With PBE, we obtain for Co₂(OH)₃Br (R3̄m) an enthalpy of formation of -0.8 eV per atom.

Calculations on K2Tl8Se5 (I422) with r2SCAN+rVV10 yield a theoretical electronic band gap of 0.3 eV.

With r2SCAN, we obtain for Li₅ScIr₂ (I4̄2d) a mean atomic volume of 14 Å³ per atom.

Calculations on CsC₂N₃ (P1) with r2SCAN+rVV10 yield an energy above the lowest-energy combination of other phases of 31 meV/atom.

With r2SCAN, we obtain for RbAlTiO₄ (Imm2) a total magnetic moment per atom of 0.0 Bohr magnetons per atom.

Calculations on CeIr2Ge2 (P4/nmm) with LDA yield a mass per unit volume of 12.77 g/cm3 and an electronic density of states at the Fermi level N(E_F) of 0.98 per eV per atom.

With r2SCAN+rVV10, we obtain for Rb3AuSi4 (Pmmn) an enthalpy of formation of -0.2 eV per atom.

Calculations on LiAu₃Sn₄ (P6₃mc) with PBE yield an enthalpy of formation of -0.3 eV per atom.

With PBE, we obtain for BaCa3Cu (Cmcm) a total magnetic moment per atom of 0.0 Bohr magnetons per atom.

Calculations on Lu(OH)₂Cl (P2₁/m) with PBE yield a theoretical electronic band gap of 4.8 eV.

Calculations on Cs₂Li₂HfTe₄ (C222) with r2SCAN yield an enthalpy of formation of -1.2 eV per atom.

Calculations on SnH₄ (C2/c) with rev-vdW-DF2 yield a total magnetic moment per atom of 0.0 Bohr magnetons per atom.